Si2N2O (disilicon dinitride oxide) (Cmc2_1), Ge-for-Si substitution (Ge_{Si}), charge -2, atom: N with 2 Si at 1.68 Å and 1 Ge at 2.04 Å, 1.8 Å from the defect by HSE06 ΔSCF on r2SCAN geometries (remark: such values missed their lab check; metastable, as the same atoms form a lower defect) => core-level N 1s binding-energy shift (relative to the perfect crystal) -2.59 eV
wurtzite aluminum nitride, Ge-for-Al substitution adjacent to an Y-for-Al substitution (Ge_{Al}–Y_{Al}), charge +1, atom: N with 1 Ge at 1.84 Å, 2 Al at 1.88 to 1.90 Å and 1 Y at 2.19 Å, 1.8 Å from the defect by r2SCAN ΔSCF (remark: such values missed their lab check) => core-level N 1s binding-energy shift (relative to the perfect crystal) 0.67 eV, initial-state part of the N 1s shift (relative to the perfect crystal) 0.88 eV, final-state (screening) part of the N 1s shift (relative to the perfect crystal) -0.21 eV
non-crystalline Si3N4 with 4.3 F and 4.3 NH terminations per nm², N atom (bonded to 2 C and Hf; one of 3 alike) of intact adsorbed Hf(NMe2)4, coverage 0.86 per nm² by PBEsol ΔSCF on r2SCAN+rVV10 geometries (remark: not checked against measurements; one small patch, and a learned potential made the glass; the surface is metastable, as it has a lower form) => core-level N 1s binding-energy shift (relative to N bonded to 2 C and Hf in gaseous Hf(NMe2)4) -0.12 eV
pristine (101) facet of anatase TiO2, N atom (in C2H6N; bonded to 2 C, and to Ti of the surface) of the adsorbed product of the step Ta(NMe2)5 → Ta(NMe2)4* + NMe2*, coverage 0.86 per nm² by HSE06 ΔSCF on r2SCAN+rVV10 geometries (remark: not checked against measurements; the product may have lower forms) => core-level N 1s binding-energy shift (relative to N bonded to 2 C and Ta in gaseous Ta(NMe2)5, a mean over 5 such atoms) 0.07 eV
zinc-blende gallium phosphide, N-for-P substitution adjacent to an O-for-P substitution (N_{P}–O_{P}), charge +1, atom: N with 4 Ga at 1.96 to 2.09 Å, part of the defect by PBEsol ΔSCF on r2SCAN geometries (remark: such values missed their lab check; one k-point can split like atoms by about 0.3 eV) => core-level N 1s binding-energy shift (relative to N on P's site at charge 0) 0.40 eV
cubic Y2O3 (Ia-3), F on O's site next to N on O's site, charge 0, atom: N with 4 Y at 2.20 to 2.27 Å, part of the defect by PBEsol ΔSCF on r2SCAN geometries (remark: such values missed their lab check) => core-level N 1s binding-energy shift (relative to N on O's site at charge -1) 0.38 eV
clean m-HfO2(-111), N atom (in C8H24N4Ta; bonded to 2 C and Ta; N-C 1.46 Å, N-Ta 1.99 Å) of the adsorbed product of the step Ta(NMe2)5 → Ta(NMe2)4* + NMe2*, coverage 0.76 per nm² by PBEsol ΔSCF on r2SCAN+rVV10 geometries (remark: not checked against measurements; the product may have lower forms) => core-level N 1s binding-energy shift (relative to N bonded to 2 C and Ta in gaseous Ta(NMe2)5, a mean over 5 such atoms) 0.90 eV
bare Co(0001), N atom (bonded to N, and to Co of the surface) of intact adsorbed N2, coverage 1.19 per nm² by r2SCAN ΔSCF on r2SCAN+rVV10 geometries (remark: not checked against measurements) => core-level N 1s binding-energy shift (relative to N bonded to N in gaseous N2, after adding the adsorbate-free surface's work function) -4.75 eV, initial-state part of the N 1s shift (relative to N bonded to N in gaseous N2, after adding the adsorbate-free surface's work function) 0.88 eV, final-state (screening) part of the N 1s shift (relative to N bonded to N in gaseous N2, after adding the adsorbate-free surface's work function) -5.63 eV
am-Ta2O5 with a surface OH concentration of 4.7 per nm², N atom (bonded to 2 C and Si, and to Ta of the surface) of intact adsorbed SiMe3(NMe2), coverage 0.79 per nm² by r2SCAN ΔSCF on r2SCAN+rVV10 geometries (remark: not checked against measurements; one small patch, and a learned potential made the glass; the surface is metastable, as it has a lower form; at best metastable, as a reacted form is lower) => core-level N 1s binding-energy shift (relative to N bonded to 2 C and Si in gaseous SiMe3(NMe2)) -0.32 eV, initial-state part of the N 1s shift (relative to N bonded to 2 C and Si in gaseous SiMe3(NMe2)) 1.22 eV, final-state (screening) part of the N 1s shift (relative to N bonded to 2 C and Si in gaseous SiMe3(NMe2)) -1.54 eV
H_fcc/Ru(0001) at θ_H = 1, N atom (bonded to H, C and Si; one of 2 alike) of intact adsorbed SiH2(NHtBu)2, coverage 0.63 per nm² by RPBE ΔSCF on r2SCAN+rVV10 geometries (remark: not checked against measurements; at best metastable, as a reacted form is lower) => core-level N 1s binding-energy shift (relative to N bonded to H, C and Si in gaseous SiH2(NHtBu)2, after adding the adsorbate-free surface's work function) -0.81 eV
4H-silicon carbide (P6_3mc), N-for-C substitution adjacent to a Si-on-C antisite defect (N_{C}–Si_{C}), 4H polytype, charge +1, on the C site with 4 Si at 1.89 Å and the C site with 4 Si at 1.88 to 1.90 Å, atom: N with 4 Si at 1.88 to 1.92 Å, part of the defect by r2SCAN ΔSCF (remark: such values missed their lab check) => core-level N 1s binding-energy shift (relative to N on C's site at charge +1) -0.06 eV, initial-state part of the N 1s shift (relative to N on C's site at charge +1) -0.04 eV, final-state (screening) part of the N 1s shift (relative to N on C's site at charge +1) -0.02 eV
Ge(100)-(2×1), with one OH and one H on each dimer, and every OH on the same side of the row, N atom (in C6H18N3Ti; bonded to 2 C and Ti; accepting an H bond from O; one of 3 alike) of the adsorbed product of the step O-H* + Ti(NMe2)4 → O-Ti(NMe2)3* + HNMe2, coverage 0.78 per nm² by PBEsol ΔSCF on r2SCAN+rVV10 geometries (remark: not checked against measurements; the product may have lower forms) => core-level N 1s binding-energy shift (relative to N bonded to 2 C and Ti in gaseous Ti(NMe2)4) -0.39 eV
amorphous InGaZnO4 with 6.9 OH per nm², N atom (in C10H31N5Ta; bonded to 2 C and Ta; one of 3 alike) of reacted Ta(NMe2)5 (turned into C10H31N5Ta (with H from the slab, on Ga and O)), coverage 0.86 per nm² by HSE06 ΔSCF on r2SCAN+rVV10 geometries (remark: not checked against measurements; one small patch, and a learned potential made the glass; the surface is metastable, as it has a lower form; other products may be lower) => core-level N 1s binding-energy shift (relative to N bonded to 2 C and Ta in gaseous Ta(NMe2)5, a mean over 5 such atoms) 0.10 eV
pseudomorphic Al0.25Ga0.75N/GaN(0001), N atom (bonded to 3 Ga at 1.91 to 1.95 Å and 1 Al at 1.92 Å; 2.3 Å from the defect's centre; 6.1 Å into the Al0.25Ga0.75N from the interface at the Ga face (0001) of GaN) at interstitial H (charge -1; 4.8 Å into the Al0.25Ga0.75N from the interface at the Ga face (0001) of GaN) in a stack by r2SCAN ΔSCF on HSE06 geometries (remark: atoms' shifts narrowly missed their lab check; one small model of the interface; the alloy is an ordered stand-in; includes this model's interface dipole) => core-level N 1s binding-energy shift (relative to the mean line inside the GaN without the defect) -0.63 eV
clean Ir(111), N atom (bonded to O and Co) of intact adsorbed Co(CO)3(NO), coverage 0.98 per nm² by RPBE ΔSCF on r2SCAN+rVV10 geometries (remark: not checked against measurements; at best metastable, as a reacted form is lower) => core-level N 1s binding-energy shift (relative to N bonded to O and Co in gaseous Co(CO)3(NO), after adding the adsorbate-free surface's work function) -2.60 eV
clean C54-TiSi2(001) slab, N atom (bonded to C and Ta) of intact adsorbed Ta(NtBu)(NEt2)3, coverage 0.64 per nm² by r2SCAN ΔSCF on r2SCAN+rVV10 geometries (remark: not checked against measurements; the thin slab distorts; the surface is metastable, as it has a lower form; partly dissociated, with a bond stretched by over 18%; at best metastable, as a reacted form is lower; a bond of the surface opens) => core-level N 1s binding-energy shift (relative to N bonded to C and Ta in gaseous Ta(NtBu)(NEt2)3, after adding the adsorbate-free surface's work function) -0.94 eV, initial-state part of the N 1s shift (relative to N bonded to C and Ta in gaseous Ta(NtBu)(NEt2)3, after adding the adsorbate-free surface's work function) 1.04 eV, final-state (screening) part of the N 1s shift (relative to N bonded to C and Ta in gaseous Ta(NtBu)(NEt2)3, after adding the adsorbate-free surface's work function) -1.98 eV
clean wurtzite ZnO(10-10), N atom (in C2H6N; bonded to 2 C, and to 2 Zn of the surface) of the adsorbed product of the step Sn(NMe2)4 → Sn(NMe2)3* + NMe2*, coverage 0.75 per nm² by PBEsol ΔSCF on r2SCAN+rVV10 geometries (remark: not checked against measurements; the product may have lower forms) => core-level N 1s binding-energy shift (relative to N bonded to 2 C and Sn in gaseous Sn(NMe2)4) -0.33 eV
bare amorphous Al2O3, N atom (bonded to H and 2 C, and to Al of the surface) of intact adsorbed HNMe2, coverage 0.90 per nm² by r2SCAN ΔSCF on r2SCAN+rVV10 geometries (remark: not checked against measurements; one small patch, and a learned potential made the glass) => core-level N 1s binding-energy shift (relative to N bonded to H and 2 C in gaseous HNMe2) 1.97 eV, initial-state part of the N 1s shift (relative to N bonded to H and 2 C in gaseous HNMe2) 3.03 eV, final-state (screening) part of the N 1s shift (relative to N bonded to H and 2 C in gaseous HNMe2) -1.06 eV
Si2N2O/Si(001), N atom (bonded to 3 Si at 1.69 to 1.83 Å; 3.5 Å from the defect's centre; 0.3 Å into the Si from the interface) at an N vacancy (charge +1; 3.2 Å into the amorphous Si2N2O from the interface) in a stack by r2SCAN ΔSCF on HSE06 geometries (remark: atoms' shifts narrowly missed their lab check; one small model of the interface) => core-level N 1s binding-energy shift (relative to the same atom without the defect) 0.69 eV
fluorine-passivated Si(100)-2×1 surface with a single F on every dimer atom, N atom (in H8NSi3; bonded to 3 Si) of reacted trisilylamine (split into FH8NSi3 (with F from the slab, with no bond to the surface) and H (on Si)), coverage 0.85 per nm² by HSE06 ΔSCF on r2SCAN+rVV10 geometries (remark: not checked against measurements; other products may be lower) => core-level N 1s binding-energy shift (relative to N bonded to 3 Si in gaseous SiH3(NSi2H6)) -0.14 eV
nitrided SiO2 on the (11-20) face of 4H-SiC, N atom (bonded to 1 H at 1.03 Å and 3 Si at 1.84 to 1.87 Å; bonded to the added H; 1.1 Å into the 4H-SiC from the interface) at interstitial H (charge +1; 1.9 Å into the 4H-SiC from the interface) in a stack by PBEsol ΔSCF on HSE06 geometries (remark: atoms' shifts narrowly missed their lab check; one small model of the interface) => core-level N 1s binding-energy shift (relative to the same atom without the defect) 2.21 eV, initial-state part of the N 1s shift (relative to the same atom without the defect) 2.13 eV, final-state (screening) part of the N 1s shift (relative to the same atom without the defect) 0.08 eV
amorphous SiO2 with 4.1 OH per nm², N atom (in a molecule with no bond to the surface; bonded to 2 H and C; accepting an H bond from O, donating 2 H bonds to O) of intact adsorbed tBuNH2, coverage 0.69 per nm² by r2SCAN ΔSCF on r2SCAN+rVV10 geometries (remark: not checked against measurements; one small patch, and a learned potential made the glass; the surface is metastable, as it has a lower form; at best metastable, as a reacted form is lower) => core-level N 1s binding-energy shift (relative to N bonded to 2 H and C in gaseous tBuNH2) 0.28 eV, initial-state part of the N 1s shift (relative to N bonded to 2 H and C in gaseous tBuNH2) 1.37 eV, final-state (screening) part of the N 1s shift (relative to N bonded to 2 H and C in gaseous tBuNH2) -1.09 eV
HfO2 film on the GaN(0001) substrate, N atom (bonded to 4 Ga at 1.91 to 2.00 Å; 2.0 Å from the defect's centre; 1.5 Å into the GaN from the interface at the Ga face (0001) of GaN) at a Ga dangling bond (backed by three N) (charge 0; spin moment 1 μB; 0.7 Å into the GaN from the interface at the Ga face (0001) of GaN) in a stack by HSE06 ΔSCF (remark: atoms' shifts narrowly missed their lab check; one small model of the interface; the mean of any spin-split line) => core-level N 1s binding-energy shift (relative to the same atom without the defect) -0.09 eV
wurtzite gallium nitride, Cd-for-Ga substitution adjacent to a F-for-N substitution (Cd_{Ga}–F_{N}), charge +1, atom: N with 3 Ga at 1.89 to 1.92 Å and 1 Cd at 2.13 Å, 2.1 Å from the defect by HSE06 ΔSCF on r2SCAN geometries (remark: such values missed their lab check) => core-level N 1s binding-energy shift (relative to the perfect crystal) -0.20 eV